Relaxed structures from a DFT study of these cases:
- the Ru-O pair (Ru on Cu's site and interstitial O) in CuAl2 (I4/mcm); θ phase structure, 96-site supercell
- Ru on Cu's site in CuAl2 (I4/mcm); θ phase structure, 96-site supercell
- interstitial O in CuAl2 (I4/mcm); θ phase structure, 96-site supercell

They can include metastable forms, forms that only their symmetry keeps from distorting, and reference structures, such as a clean host or a free molecule. Many lattices were held, and may come from another functional. Learned potentials proposed many of the starting structures, and made any amorphous part.

A supercell with Ru in place of Cu and interstitial O (64 Al, 31 Cu, 1 O and 1 Ru atoms), relaxed in r2SCAN:
97
Lattice="0 -11.9845 0 11.9845 0 0 -5.9923 -5.9923 9.5887" pbc="T T T"
Al 3.95 -11.014 0.014
Al 1.993 -7.007 0.002
Al 7.083 -4.023 0.08
Al 4.858 -1.878 0.066
Cu 0.014 -11.953 1.196
Cu 5.988 -11.907 1.206
Cu 2.994 -8.988 1.199
Cu 8.996 -8.988 1.199
Cu 5.988 -6.07 1.191
Cu 0.014 -6.024 1.201
Cu 2.889 -2.996 1.199
O 5.89 -2.996 1.199
Ru 9.08 -2.996 1.199
Al 4.858 -4.114 2.331
Al 7.083 -1.97 2.317
Al 9.95 -12.936 2.399
Al 1.993 -10.97 2.395
Al 8.038 -11.006 2.404
Al -0.952 -9.938 2.412
Al 5.027 -9.925 2.405
Al 0.954 -8.046 2.405
Al 6.955 -8.048 2.41
Al 3.95 -6.962 2.384
Al 9.985 -7.002 2.41
Al 2.027 -5.06 2.401
Al 8.153 -5.069 2.419
Al -0.94 -3.956 2.426
Al 0.939 -2.01 2.43
Al 3.854 -12.838 2.453
Cu -0.016 -11.989 3.601
Cu 6.009 -12.036 3.578
Cu 2.996 -8.978 3.587
Cu 8.986 -8.992 3.606
Cu -0.009 -5.989 3.602
Cu 6.021 -5.944 3.571
Cu 3.019 -2.988 3.588
Cu 8.974 -2.992 3.702
Al 5.058 -8.029 4.743
Al -0.94 -14.016 4.846
Al 5.041 -14.036 4.797
Al 2.043 -12.926 4.811
Al -2.032 -11.018 4.789
Al 3.961 -11.034 4.757
Al 0.949 -9.947 4.774
Al 6.933 -9.948 4.794
Al -0.953 -8.031 4.818
Al 2.034 -6.942 4.763
Al 8.037 -6.943 4.781
Al 3.937 -5.063 4.821
Al 0.952 -3.95 4.782
Al 6.934 -3.948 4.847
Al 8.049 -12.912 4.862
Al -2.025 -5.043 4.854
Cu -2.991 -14.978 6.034
Cu 2.99 -14.983 5.985
Cu -0.005 -11.971 6.005
Cu 5.987 -11.998 5.981
Cu -3.002 -8.986 6.001
Cu 3.001 -8.991 5.951
Cu 0.014 -5.983 6.009
Cu 6.006 -6.001 5.977
Al 2.056 -11.057 7.124
Al 5.053 -9.953 7.14
Al 0.942 -8.036 7.139
Al 3.967 -6.941 7.131
Al -0.934 -15.94 7.243
Al 5.039 -15.938 7.168
Al 0.941 -14.021 7.192
Al 6.941 -14.022 7.211
Al 3.96 -12.951 7.197
Al -2.031 -12.935 7.228
Al -3.949 -11.043 7.175
Al -0.952 -9.933 7.189
Al 6.944 -8.035 7.204
Al -2.055 -6.921 7.165
Al -3.958 -5.042 7.222
Al 2.045 -5.041 7.205
Cu 2.982 -8.992 8.284
Cu -2.996 -14.991 8.398
Cu 2.994 -14.977 8.38
Cu 5.976 -11.98 8.385
Cu 0.017 -11.933 8.408
Cu -2.973 -8.997 8.398
Cu 0.028 -6.04 8.415
Cu 5.983 -5.996 8.383
Al -2.138 -11.131 9.533
Al 3.992 -16.967 9.576
Al -5.038 -15.923 9.581
Al 0.962 -15.921 9.575
Al -0.965 -14.044 9.581
Al 5.041 -14.031 9.574
Al 2.046 -12.963 9.582
Al 3.958 -11.033 9.587
Al -5.053 -9.975 9.556
Al 5.053 -8.028 9.56
Al -3.965 -6.924 9.585
Al 2.161 -6.916 9.567

A supercell with Ru in place of Cu and interstitial O (64 Al, 31 Cu, 1 O and 1 Ru atoms), relaxed in r2SCAN:
97
Lattice="0 -11.9845 0 11.9845 0 0 -5.9923 -5.9923 9.5887" pbc="T T T"
Al 3.961 -11.02 0
Al 0.959 -9.942 0.015
Al 11.038 -8.029 0.002
Al 2.034 -6.956 0.006
Al 6.967 -3.922 0.011
Cu 0.009 -11.991 1.211
Cu 5.975 -11.975 1.186
Cu 3.007 -8.994 1.19
Cu 8.984 -8.98 1.19
Cu 0.015 -5.978 1.21
Cu 5.987 -6 1.191
Cu 2.954 -3.001 1.209
Ru 9.015 -2.991 1.212
Al 3.963 -12.926 2.402
Al 9.849 -12.882 2.357
Al 2.05 -11.009 2.393
Al 7.99 -10.979 2.394
Al -0.961 -9.919 2.388
Al 5.043 -9.939 2.376
Al 0.974 -8.051 2.375
Al 6.937 -8.034 2.386
Al 3.998 -6.995 2.386
Al 9.94 -6.974 2.406
Al 2.122 -5.13 2.365
Al 8.037 -5.026 2.397
Al 5.042 -3.962 2.389
Al 6.949 -2.056 2.371
Al -1.106 -4.071 2.468
Al 1.085 -1.898 2.479
Cu 6.012 -11.997 3.583
Cu -0.016 -11.92 3.592
Cu 3.012 -8.99 3.578
Cu 8.974 -8.988 3.595
Cu -0.014 -6.057 3.591
Cu 6.005 -5.981 3.59
O -0.008 -2.998 3.622
Cu 3.062 -2.996 3.599
Cu 8.907 -3.003 3.713
Al 1.095 -4.089 4.742
Al 5.061 -14.02 4.794
Al -1.075 -13.894 4.784
Al 8.015 -12.923 4.844
Al 2.122 -12.847 4.844
Al -2.051 -11.016 4.78
Al 4.003 -10.997 4.755
Al 0.954 -9.92 4.765
Al 6.931 -9.942 4.802
Al -0.96 -8.055 4.813
Al 5.055 -8.038 4.763
Al 2.05 -6.952 4.753
Al 7.986 -6.993 4.79
Al 3.965 -5.054 4.801
Al -2.119 -5.133 4.89
Al 6.915 -3.971 4.867
Cu -2.968 -14.984 6.036
Cu 2.975 -14.974 5.985
Cu -0.007 -11.993 5.985
Cu 5.986 -11.996 5.996
Cu -3.007 -8.995 5.995
Cu 2.998 -8.982 5.951
Cu 0.007 -5.963 5.983
Cu 5.997 -6.008 6.003
Al 2.028 -11.029 7.148
Al 0.939 -8.029 7.137
Al 3.973 -6.948 7.145
Al -0.929 -15.928 7.228
Al 5.046 -15.933 7.182
Al 0.952 -14.021 7.195
Al 6.938 -14.029 7.23
Al 3.949 -12.936 7.204
Al -3.965 -11.029 7.182
Al 5.041 -9.962 7.154
Al -0.95 -9.936 7.196
Al 6.941 -8.036 7.221
Al -2.038 -6.946 7.189
Al 2.068 -5.061 7.225
Al -3.953 -5.048 7.24
Al -2.063 -12.9 7.256
Cu 2.998 -8.987 8.286
Cu -2.988 -14.979 8.399
Cu 3.003 -14.98 8.381
Cu 0.015 -11.965 8.39
Cu 5.975 -11.973 8.402
Cu -2.997 -8.987 8.389
Cu 0.016 -6.01 8.385
Cu 5.978 -6.001 8.407
Al 3.957 -17.004 9.58
Al 0.964 -15.946 9.567
Al -0.955 -14.019 9.581
Al 2.03 -12.956 9.578
Al -2.043 -11.03 9.58
Al 3.913 -11.025 9.571
Al -5.03 -9.95 9.565
Al 5.03 -8.057 9.586
Al -0.971 -8.035 9.583
Al 2.06 -6.964 9.584
Al -3.939 -6.926 9.566

A supercell with Ru in place of Cu and interstitial O (64 Al, 31 Cu, 1 O and 1 Ru atoms), relaxed in r2SCAN:
97
Lattice="0 -11.9845 0 11.9845 0 0 -5.9923 -5.9923 9.5887" pbc="T T T"
Al 3.944 -11.035 0.013
Al 6.951 -9.95 0.001
Al 0.931 -9.915 0.032
Al 5.031 -8.031 0.013
Al 11.019 -8.018 0.001
Al 2.042 -6.953 0.005
Al 8.029 -6.958 0.017
Al 9.931 -5.009 0.016
Al 6.974 -3.94 0.008
Al 5.039 -2.062 0.014
Al 11.018 -2.049 0
Al 2.042 -0.96 0.004
Cu 0.015 -11.969 1.191
Cu 5.979 -11.977 1.188
Cu 2.994 -8.991 1.189
Cu 8.986 -8.984 1.21
Cu 0.01 -6 1.206
Cu 5.985 -6.008 1.21
Cu 2.999 -3.007 1.192
Ru 8.996 -2.976 1.196
Al 3.959 -12.947 2.381
Al 9.921 -12.944 2.399
Al 2.037 -11.02 2.375
Al 8.025 -11.013 2.408
Al 5.021 -9.955 2.388
Al -0.951 -9.948 2.399
Al 6.919 -8.059 2.384
Al 0.961 -8.03 2.386
Al 3.954 -6.95 2.393
Al 9.938 -6.949 2.404
Al 2.043 -5.048 2.404
Al 8.066 -5.012 2.386
Al 5.024 -3.962 2.403
Al -0.956 -3.906 2.373
Al 6.967 -2.056 2.389
Al 0.984 -2.027 2.4
Cu -0.01 -12.009 3.582
Cu 6.002 -11.994 3.579
Cu 2.999 -8.991 3.572
Cu 8.994 -8.964 3.615
Cu -0.039 -5.982 3.598
Cu 6.038 -5.975 3.602
Cu 2.995 -2.998 3.592
Cu 8.979 -3.017 3.712
Al 3.944 -11.044 4.741
Al 0.989 -9.991 4.749
Al 2.06 -6.942 4.737
Al -0.94 -14.002 4.848
Al 4.996 -13.987 4.78
Al 2.045 -12.926 4.786
Al 8.011 -12.913 4.833
Al -2.033 -11.059 4.767
Al 6.923 -9.957 4.803
Al -0.857 -8.117 4.762
Al 5.034 -8.037 4.755
Al 3.935 -5.038 4.79
Al 0.969 -3.94 4.78
Al 6.857 -3.881 4.811
Al 7.909 -7.075 4.863
Al -1.902 -4.909 4.896
Cu 2.995 -8.996 5.944
Cu 2.993 -14.969 5.992
Cu -2.996 -14.91 6.038
Cu -0.002 -11.971 5.995
Cu 5.969 -11.999 5.99
Cu -2.998 -9.074 5.992
O -2.985 -6.007 6.034
Cu 0.085 -5.975 5.988
Cu 5.934 -5.999 5.993
Al 2.035 -11.038 7.148
Al 4.994 -10.003 7.14
Al 0.96 -8.028 7.135
Al -1.886 -7.105 7.137
Al 3.937 -6.939 7.15
Al 5.029 -15.928 7.184
Al 0.994 -13.973 7.191
Al 6.927 -14.014 7.231
Al -2.03 -12.911 7.246
Al 3.938 -12.927 7.212
Al -3.966 -11.065 7.199
Al -0.941 -9.952 7.206
Al 6.856 -8.123 7.247
Al 2.063 -5.029 7.22
Al -4.08 -4.924 7.172
Al -0.857 -15.852 7.27
Cu 2.986 -8.984 8.281
Cu -2.993 -15.009 8.395
Cu 3.001 -14.971 8.393
Cu 0.021 -11.964 8.408
Cu 5.972 -11.974 8.402
Cu -3.004 -8.977 8.377
Cu -0.016 -6.001 8.383
Cu 6.003 -6.008 8.387
Al 3.961 -17.005 9.576
Al -2.044 -11.039 9.584
Al -5.02 -9.955 9.586
Al 2.059 -6.945 9.577
